Compound; Case; Functional; Remark; XPS chemical shift ΔE_b of the Ga 2p level relative to its mean in the defect-free film [eV]
gallium zinc oxide (amorphous, 5 Ga per 1 Zn); "Ga atom (with a share of the trapped electrons; neighbours O at 1.88, 1.89 and 1.90 Å; nearest metal Ga at 2.51 Å; 2.52 Å from the defect) at interstitial H (charge -1; as a hydroxyl; nearest metals Zn at 2.5 Å, Ga at 2.5 Å, Ga at 2.5 Å, Ga at 2.6 Å and Ga at 2.8 Å)"; LAK ΔSCF on r2SCAN geometries; "not checked against measurements; a learned potential made the glass; metals trap two of the electrons; includes a lasting rearrangement of the glass; without the cell's charged background, about 0.2 eV higher per unit of positive charge"; -0.55
gallium zinc oxide (amorphous, 1 Ga per 1 Zn); "Ga atom (with a share of the trapped electrons; neighbours O at 1.96, 1.97 and 1.97 Å; nearest metal Zn at 2.41 Å; 2.56 Å from the defect) at interstitial H (charge -1; as a hydroxyl; nearest metals Zn at 2.4 Å, Ga at 2.5 Å, Ga at 2.6 Å, Zn at 2.7 Å and Ga at 3.0 Å)"; HSE06 ΔSCF on r2SCAN geometries; "not checked against measurements; a learned potential made the glass; metals trap two of the electrons; includes a lasting rearrangement of the glass; without the cell's charged background, about 0.2 eV higher per unit of positive charge"; -0.16